{"compound": "amorphous indium gallium oxide with an atomic In:Ga ratio of 1:1", "system": "Ga atom (with a share of the trapped electrons; neighbours O at 1.91, 1.92 and 1.94 Å; nearest metal In at 2.69 Å; 1.72 Å from the defect) at an O vacancy holding one H (charge -1; as H on metal; the missing O was bonded to 3 In and 1 Ga; nearest metals In at 1.6 Å, Ga at 1.7 Å, In at 2.4 Å, In at 2.4 Å and Ga at 3.6 Å)", "method": "DFT-r2SCAN", "remark": "not checked against measurements; a learned potential made the glass; metals trap two of the electrons, and in HSE06 such forms are almost never as stable as charge +1; without the cell's charged background, about 0.2 eV higher per unit of positive charge; with the core hole its sign may differ", "initial-state chemical shift of the Ga 1s binding energy from its mean in the defect-free film [eV]": 0.65, "Ga 1s BE shift (initial state only, same atom, defective minus pristine) [eV]": 0.05}
{"compound": "amorphous mixed oxide of indium, gallium and zinc in the atomic proportions 3:2:1", "system": "Ga atom (bonded to 4 O; 2.40 Å from the defect) at an O vacancy holding two H (charge +2; as one H on metal and a hydroxyl; the missing O was bonded to 1 In, 1 Ga and 1 Zn; nearest metals Zn at 1.9 Å, Ga at 1.9 Å, In at 2.3 Å, Ga at 3.3 Å and In at 3.7 Å)", "method": "DFT-r2SCAN", "remark": "not checked against measurements; a learned potential made the glass; without the cell's charged background, about 0.2 eV higher per unit of positive charge; with the core hole its sign may differ", "initial-state chemical shift of the Ga 1s binding energy from its mean in the defect-free film [eV]": 0.49, "Ga 1s BE shift (initial state only, same atom, defective minus pristine) [eV]": 0.21}
{"compound": "amorphous Ga-Zn oxide (Ga:Zn = 5:1)", "system": "Ga atom (bonded to 5 O; 3.55 Å from the defect) at an O vacancy (charge 0; the missing O was bonded to 1 Ga and 2 Zn; nearest metals Ga at 1.5 Å, Zn at 1.6 Å, Zn at 2.5 Å, Ga at 3.2 Å and Ga at 3.5 Å)", "method": "DFT-r2SCAN", "remark": "not checked against measurements; a learned potential made the glass; with the core hole its sign may differ", "initial-state chemical shift of the Ga 1s binding energy from its mean in the defect-free film [eV]": -0.61, "Ga 1s BE shift (initial state only, same atom, defective minus pristine) [eV]": -0.07}
{"compound": "amorphous indium gallium oxide with an atomic In:Ga ratio of 1:5", "system": "Ga atom (bonded to 4 O; 3.87 Å from the defect) at an O vacancy holding one H (charge +1; as H on metal; the missing O was bonded to 3 Ga; nearest metals Ga at 1.5 Å, Ga at 1.9 Å, Ga at 3.4 Å, Ga at 3.6 Å and Ga at 3.6 Å)", "method": "DFT-r2SCAN", "remark": "not checked against measurements; a learned potential made the glass; includes a lasting rearrangement of the glass; without the cell's charged background, about 0.2 eV higher per unit of positive charge; with the core hole its sign may differ", "initial-state chemical shift of the Ga 1s binding energy from its mean in the defect-free film [eV]": 0.37, "Ga 1s BE shift (initial state only, same atom, defective minus pristine) [eV]": 0.12}
{"compound": "amorphous gallium zinc oxide with an atomic Ga:Zn ratio of 1:1", "system": "Ga atom (neighbours O at 1.82, 1.87, 1.88, 2.08 and 2.28 Å; nearest metal Zn at 2.90 Å; 2.42 Å from the defect) at interstitial H (charge +1; as a hydroxyl; nearest metals Zn at 2.4 Å, Ga at 2.4 Å, Zn at 2.4 Å, Ga at 2.6 Å and Zn at 3.0 Å)", "method": "DFT-r2SCAN", "remark": "not checked against measurements; a learned potential made the glass; without the cell's charged background, about 0.2 eV higher per unit of positive charge; with the core hole its sign may differ", "initial-state chemical shift of the Ga 1s binding energy from its mean in the defect-free film [eV]": 0.79, "Ga 1s BE shift (initial state only, same atom, defective minus pristine) [eV]": 0.55}
{"compound": "amorphous indium gallium oxide with an atomic In:Ga ratio of 1:2", "system": "Ga atom (bonded to 4 O; 3.95 Å from the defect) at an O vacancy (charge 0; the missing O was bonded to 2 In and 2 Ga; nearest metals Ga at 1.5 Å, In at 1.8 Å, In at 2.2 Å, Ga at 2.5 Å and Ga at 3.7 Å)", "method": "DFT-r2SCAN", "remark": "not checked against measurements; a learned potential made the glass; with the core hole its sign may differ", "initial-state chemical shift of the Ga 1s binding energy from its mean in the defect-free film [eV]": 0.13, "Ga 1s BE shift (initial state only, same atom, defective minus pristine) [eV]": -0.05}
{"compound": "amorphous mixed oxide of indium, gallium and zinc in the atomic proportions 3:1:1", "system": "Ga atom (bonded to 4 O; 2.73 Å from the defect) at interstitial H (charge +1; as a hydroxyl; nearest metals In at 2.6 Å, In at 2.6 Å, In at 2.6 Å, Ga at 2.7 Å and In at 2.8 Å)", "method": "DFT-r2SCAN", "remark": "not checked against measurements; a learned potential made the glass; includes a lasting rearrangement of the glass; without the cell's charged background, about 0.2 eV higher per unit of positive charge; with the core hole its sign may differ", "initial-state chemical shift of the Ga 1s binding energy from its mean in the defect-free film [eV]": -0.01, "Ga 1s BE shift (initial state only, same atom, defective minus pristine) [eV]": -0.19}
{"compound": "amorphous In-Ga-Zn oxide (In:Ga:Zn = 1:2:1)", "system": "Ga atom (bonded to 5 O; to 4 O without the defect; 2.51 Å from the defect) at interstitial H (charge +1; as a hydroxyl; nearest metals Ga at 2.5 Å, Ga at 2.5 Å, Zn at 2.9 Å, In at 3.0 Å and In at 3.9 Å)", "method": "DFT-r2SCAN", "remark": "not checked against measurements; a learned potential made the glass; without the cell's charged background, about 0.2 eV higher per unit of positive charge; with the core hole its sign may differ", "initial-state chemical shift of the Ga 1s binding energy from its mean in the defect-free film [eV]": 0.46, "Ga 1s BE shift (initial state only, same atom, defective minus pristine) [eV]": 0.24}
{"compound": "amorphous In-Ga-Zn oxide (In:Ga:Zn = 2:3:1)", "system": "Ga atom (bonded to 4 O; 3.96 Å from the defect) at interstitial H (charge -1; as a hydroxyl; nearest metals Ga at 2.6 Å, Ga at 2.6 Å, Ga at 2.8 Å, Ga at 3.4 Å and Zn at 3.4 Å)", "method": "DFT-r2SCAN", "remark": "not checked against measurements; a learned potential made the glass; it may ionize in a larger cell; metals trap two of the electrons, and in HSE06 such forms are almost never as stable as charge +1; without the cell's charged background, about 0.2 eV higher per unit of positive charge; with the core hole its sign may differ", "initial-state chemical shift of the Ga 1s binding energy from its mean in the defect-free film [eV]": -0.27, "Ga 1s BE shift (initial state only, same atom, defective minus pristine) [eV]": 0.06}
{"compound": "amorphous In-Ga-Zn oxide (In:Ga:Zn = 1:4:1)", "system": "Ga atom (bonded to 4 O; 2.31 Å from the defect) at an O vacancy (charge +2; the missing O was bonded to 3 Ga; nearest metals Ga at 1.7 Å, Ga at 2.3 Å, Ga at 2.3 Å, Ga at 3.4 Å and Ga at 3.6 Å)", "method": "DFT-r2SCAN", "remark": "not checked against measurements; a learned potential made the glass; without the cell's charged background, about 0.2 eV higher per unit of positive charge; with the core hole its sign may differ", "initial-state chemical shift of the Ga 1s binding energy from its mean in the defect-free film [eV]": 0.18, "Ga 1s BE shift (initial state only, same atom, defective minus pristine) [eV]": 0.33}
{"compound": "amorphous Ga2O3", "system": "Ga atom (bonded to 4 O; to 5 O without the defect; 2.31 Å from the defect) at an O vacancy (charge 0; the missing O was bonded to 3 Ga; nearest metals Ga at 1.4 Å, Ga at 1.7 Å, Ga at 2.3 Å, Ga at 3.3 Å and Ga at 3.4 Å)", "method": "DFT-r2SCAN", "remark": "not checked against measurements; a learned potential made the glass; includes a lasting rearrangement of the glass; with the core hole its sign may differ", "initial-state chemical shift of the Ga 1s binding energy from its mean in the defect-free film [eV]": 0.13, "Ga 1s BE shift (initial state only, same atom, defective minus pristine) [eV]": 0.10}
{"compound": "amorphous mixed oxide of indium, gallium and zinc in the atomic proportions 1:3:6", "system": "Ga atom (bonded to 5 O; 3.46 Å from the defect) at an O vacancy holding one H (charge +1; as H on metal; the missing O was bonded to 4 Zn; nearest metals Zn at 1.8 Å, Zn at 2.1 Å, Zn at 2.7 Å, Zn at 2.8 Å and Ga at 3.5 Å)", "method": "DFT-r2SCAN", "remark": "not checked against measurements; a learned potential made the glass; without the cell's charged background, about 0.2 eV higher per unit of positive charge; with the core hole its sign may differ", "initial-state chemical shift of the Ga 1s binding energy from its mean in the defect-free film [eV]": -0.07, "Ga 1s BE shift (initial state only, same atom, defective minus pristine) [eV]": 0.13}
{"compound": "amorphous In-Ga oxide (In:Ga = 3:1)", "system": "Ga atom (neighbours O at 1.86, 1.87, 1.97 and 2.01 Å; H at 1.69 Å; nearest metal In at 3.19 Å; 1.69 Å from the defect) at an O vacancy holding one H (charge +1; as H on metal; the missing O was bonded to 3 In and 1 Ga; nearest metals Ga at 1.8 Å, In at 2.2 Å, In at 2.3 Å, In at 2.8 Å and Ga at 3.4 Å)", "method": "DFT-r2SCAN", "remark": "not checked against measurements; a learned potential made the glass; without the cell's charged background, about 0.2 eV higher per unit of positive charge; with the core hole its sign may differ", "initial-state chemical shift of the Ga 1s binding energy from its mean in the defect-free film [eV]": 0.12, "Ga 1s BE shift (initial state only, same atom, defective minus pristine) [eV]": 0.43}
{"compound": "amorphous gallium zinc oxide with an atomic Ga:Zn ratio of 2:1", "system": "Ga atom (bonded to 4 O; 3.07 Å from the defect) at interstitial H (charge +1; as a hydroxyl; nearest metals Ga at 2.5 Å, Ga at 2.6 Å, Ga at 2.7 Å, Zn at 2.9 Å and Ga at 2.9 Å)", "method": "DFT-r2SCAN", "remark": "not checked against measurements; a learned potential made the glass; includes a lasting rearrangement of the glass; without the cell's charged background, about 0.2 eV higher per unit of positive charge; with the core hole its sign may differ", "initial-state chemical shift of the Ga 1s binding energy from its mean in the defect-free film [eV]": -0.15, "Ga 1s BE shift (initial state only, same atom, defective minus pristine) [eV]": 0.05}
{"compound": "non-crystalline InGaZnO4 formed by cooling at 3 kelvin per picosecond", "system": "Ga atom (bonded to 5 O; 2.13 Å from the defect) at an O vacancy (charge +2; the missing O was bonded to 3 Ga; nearest metals Ga at 1.6 Å, Ga at 2.1 Å, Ga at 2.7 Å, Ga at 2.7 Å and In at 3.2 Å)", "method": "DFT-r2SCAN", "remark": "not checked against measurements; a learned potential made the glass; includes a lasting rearrangement of the glass; without the cell's charged background, about 0.2 eV higher per unit of positive charge; with the core hole its sign may differ", "initial-state chemical shift of the Ga 1s binding energy from its mean in the defect-free film [eV]": 0.08, "Ga 1s BE shift (initial state only, same atom, defective minus pristine) [eV]": -0.01}
{"compound": "amorphous gallium zinc oxide with an atomic Ga:Zn ratio of 1:2", "system": "Ga atom (bonded to 4 O; 2.53 Å from the defect) at interstitial H (charge -1; as a hydroxyl; nearest metals Ga at 2.4 Å, Ga at 2.5 Å, Zn at 2.8 Å, Ga at 2.8 Å and Zn at 3.3 Å)", "method": "DFT-r2SCAN", "remark": "not checked against measurements; a learned potential made the glass; it may ionize in a larger cell; metals trap two of the electrons, and in HSE06 such forms are almost never as stable as charge +1; includes a lasting rearrangement of the glass; without the cell's charged background, about 0.2 eV higher per unit of positive charge; with the core hole its sign may differ", "initial-state chemical shift of the Ga 1s binding energy from its mean in the defect-free film [eV]": 0.05, "Ga 1s BE shift (initial state only, same atom, defective minus pristine) [eV]": 0.05}
{"compound": "amorphous gallium zinc oxide with an atomic Ga:Zn ratio of 1:5", "system": "Ga atom (bonded to 4 O; 2.63 Å from the defect) at an O vacancy (charge 0; the missing O was bonded to 1 Ga and 3 Zn; nearest metals Zn at 1.5 Å, Zn at 1.6 Å, Zn at 1.6 Å, Ga at 2.6 Å and Zn at 3.2 Å)", "method": "DFT-r2SCAN", "remark": "not checked against measurements; a learned potential made the glass; with the core hole its sign may differ", "initial-state chemical shift of the Ga 1s binding energy from its mean in the defect-free film [eV]": -0.23, "Ga 1s BE shift (initial state only, same atom, defective minus pristine) [eV]": -0.12}